{"compound": "LaLuCu2O2Se2", "space_group": "P4mm, No. 99", "system": "using the LaLuCu2O2Te2 cell parameters", "method": "HSE", "calculated energy band gap [eV]": 1.59}
{"compound": "CsRbS", "space_group": "P42/mmc, No. 131", "method": "r²SCAN", "ΔEf [eV per atom]": -1.21}
{"compound": "Ca4MgTe3S2", "space_group": "Imm2, No. 44", "method": "GGA-PBEsol", "harmonic mean of the directional hole effective masses [m0]": 0.528, "highest Gamma-point phonon wavenumber of the calculated cell [1/cm]": 286.5}
{"compound": "In2ZnSiTe4", "space_group": "I-42m, No. 121", "method": "r²SCAN", "density [g/cm3]": 5.672, "avg. NN distance rNN [Å]": 2.761, "unit-cell parameter a [Å]": 8.526, "unit-cell parameter c [Å]": 6.713, "avg. distance from In to its 10 NNs [Å]": 3.550}